compound & space group & system & theory & result \\
\hline
Hf2O8SiTi & I-4m2, #119 & -2.4% uniaxial strain along [110] & PBEsol & volume 11 Å³ per atom \\
diantimony trisulfide (Sb2S3) & - & sheet, +0.8% biaxial strain in its plane & revPBE+D3(BJ) & ionization energy 5.7 eV \\
copper monoiodide (CuI) & P3m1, #156 & +2% biaxial strain in the (0001) plane & MACE-MPA-0+D3(BJ) (machine-learned potential) & energy relative to the unstrained cell 4.476 meV/atom; mean in-plane stress, positive in tension 1.345 GPa \\
PbSrZr2O6 & P4/mmm & at 6 GPa & PET-OMat-S (machine-learned potential) & volume 14 Å³ per atom \\